r2SCAN gives Cd3Zn2O5 [R-3m, #166] (under uniaxial strain of +2% in the [0001] direction) an energy relative to the unstrained structure of 2.673 meV atom⁻¹ and a uniaxial stress (tension positive) of 3.740 GPa.